{"formula": "ZnTe (F-43m) with Al on 1.56% of the Zn sites (2.8×10²⁰ cm⁻³)", "case": "periodic array of neutral dopants, at the undoped r2SCAN+rVV10 lattice, no spin-orbit coupling", "xc": "TASK on r2SCAN geometries", "remark": "not checked against measurements; the sampled k-points may miss some valleys", "Fermi level above the conduction band edge [eV]": 0.384}
{"formula": "non-crystalline In-Ga oxide of metal composition In:Ga = 2:1", "case": "O atom (of a hydroxyl; neighbours In at 2.15 Å (which has 5 O), In at 2.20 Å (6 O), In at 2.25 Å (6 O); H at 0.986 Å; 0.99 Å from the defect) at interstitial H (charge +1; as a hydroxyl; nearest metals In at 2.5 Å, In at 2.7 Å, Ga at 2.7 Å, In at 2.7 Å and In at 2.9 Å)", "xc": "r2SCAN with a full core hole", "remark": "such values missed their lab check; a learned potential made the glass", "shift of the onset of the O K-edge absorption (relative to the same atom without the defect) [eV]": 2.39, "shift of the centroid of the O K-edge absorption (relative to the same atom without the defect) [eV]": 1.11}
{"formula": "RuAl (110) surface, bare before adsorption, with 12.0 × 10¹⁴ Cl atoms/cm² adsorbed", "case": "removal of one surface atom as AlCl3(g), 1.00 nm² cell", "xc": "RPBE//r2SCAN+rVV10", "remark": "not checked against measurements; a rebuilt layer, which a real surface needn't reach; an upper bound; r2SCAN+rVV10's magnetism here may be an artefact", "removal energy (at the easiest site found, with any ligands taken from the surface) [eV]": -0.56}
{"formula": "H-capped 4H-SiC(000-1) with 9.2 H per nm² swapped for Br (one H on every top C before exchange)", "case": "0.98 nm² cell", "xc": "r2SCAN+rVV10", "remark": "a rebuilt layer, which a real surface needn't reach; from a provisional projection; on the hexagonally stacked one of this polytype's two terraces", "mean Br-Si ICOHP (added Br bonded to 1 Si) [eV]": -6.97, "mean Br-Si bond order ICOBI (added Br bonded to 1 Si)": 0.93}